According to DFT (PBEsol), a neutral O vacancy defect (site 3 of 6) in ordered Hf0.25Zr0.75O2 (No. 38) (supercell size: 24 atoms) has a max. displacement of host atoms of 0.115 Å.

At the DFT (PBEsol) level, MgZnTe2 (R3m) shows a unit cell dimension a of 4.407 Å and a c lattice constant of 21.85 Å.

At the DFT (PBE) level, Mo2Au (No. 164) shows an average DOS within approximately ±0.4 eV of the Fermi level of 1.091 states/eV per atom, an orientationally averaged unscreened plasma frequency of 4.522 eV, an in-plane Drude plasma frequency of 3.853 eV, an intraband plasma frequency ωp (E ∥ c) of 5.626 eV, a direction-averaged ρλ of 8.714 10⁻¹⁶ Ω m² and a ρλ perpendicular to the c-axis of 11.38 10⁻¹⁶ Ω m².

According to r²SCAN+rVV10, PtCuAl4 (No. 97) has an average DOS within approximately ±0.4 eV of the Fermi level of 0.330 states/eV per atom.

At the HSEsol level, C substituting for N (site 2 of 2) in a sheet of ScNbN2Br2 (25% C) (remark: doubtful) shows a calculated widest gap in the density of states around EF of 0.595 eV, a total magnetization of the cell of 0.333 μB and a largest local magnetic moment (spin contribution) of 0.128 μB.

At the PBE+D3(BJ) level, a neutral N vacancy defect (site 2 of 8) in SnGe3Si2N8 (No. 6) (supercell size: 28 atoms) (remark: doubtful) shows a total magnetization of the cell of 0.097 μB and a largest local magnetic moment (spin contribution) of 0.046 μB.

According to r2SCAN meta-GGA, Cd2HfSiO6 (No. 8) (remark: doubtful: it includes the strain energy of another functional's geometry) has an alloy formation enthalpy from the Cm parent compounds CdHfO3 and CdSiO3 of 40.39 meV per atom.

At the r2SCAN meta-GGA level, ordered Ge0.25Si0.75O2 (No. 47) shows a calculated widest gap in the density of states around EF of 4.368 eV and a calculated energy of the lowest unoccupied state relative to the highest occupied state of 4.368 eV.

According to r2SCAN meta-GGA, a 2D slab of MoSeS (molybdenum sulfide selenide) (No. 12) (1-layer-thick film) has an E_vac − E_CBM of 3.96 eV.

At the DFT (PBEsol) level, InGa2Al3As2P4 (No. 1) shows a unit cell dimension a of 6.831 Å, a b-axis lattice constant of 6.851 Å and a c lattice constant of 6.853 Å.

At the SevenNet-l3i5 (machine-learned potential) level, W2MoSi6 (No. 21) shows an E_form of -0.36 eV/atom.

At the DFT (PBE) level, Sn substituting for Ti in a sheet of TiCl3 (1 in 8) shows a total magnetization of the cell of 6 μB and a largest local magnetic moment (spin contribution) of 0.763 μB.

According to rev-vdW-DF2, a (10-10)-oriented InScS3 surface (No. 194) (film 14.4 angstroms in thickness) (remark: doubtful: it includes the strain energy of another functional's geometry) has a specific surface energy of 0.63 J m⁻².

At the DFT (PBE) level, a (110)-oriented YScInN3 surface (No. 107) (film 4.7 angstroms in thickness) shows a valence band maximum below the vacuum level of 3.55 eV.

According to DFT (PBEsol), a neutral As interstitial in Al4P3As (R3m) (48-atom cell) has a max. displacement of host atoms of 0.867 Å.

At the r2SCAN meta-GGA level, a neutral Na vacancy defect in nitratine (sodium nitrate) (No. 167) (supercell size: 40 atoms) shows a total magnetization of the cell of 1 μB and a largest local magnetic moment (spin contribution) of 0.054 μB.

According to DFT (PBE), Zr3Ta3Al2C4 (No. 164) has an average DOS within approximately ±0.4 eV of the Fermi level of 0.313 states/eV per atom.

At the DFT (PBE) level, MgPb4SnSe2S4 (No. 6) shows an alloy formation enthalpy from the P2/m parent compounds MgPb4SnS6 and MgPb4SnSe6 of 4.945 meV per atom.

According to DFT-LDA, CrAlO2Cl2 (No. 25) has a net magnetization of 0.50 μB/atom.

At the r²SCAN+rVV10 level, a (010) slab of TiSi (titanium monosilicide) (No. 65) (film 12.6 angstroms in thickness) shows a work function of 3.65 eV.

At the DFT-LDA level, the (110) surface of RbInS2 (I-42d) (10.4 Å film) shows an E_vac − E_CBM of 3.41 eV.

At the DFT (PBE) level, Al2InGaO6 (No. 146) (remark: doubtful: it includes the strain energy of another functional's geometry) shows an E_form of -2.28 eV/atom.

At the revTPSS level, neutral interstitial H in FeSi-type chromium monosilicide (32-site supercell, μ_Cr at the Cr-rich limit) (remark: doubtful: it includes the strain energy of another functional's geometry) shows an energy of formation of 0.20 eV.

At the DFT (PBE) level, Cs2Au2Br3Cl3 (No. 42) shows a unit cell dimension a of 11.04 Å, a b-axis lattice constant of 11.69 Å and a c lattice constant of 10.91 Å.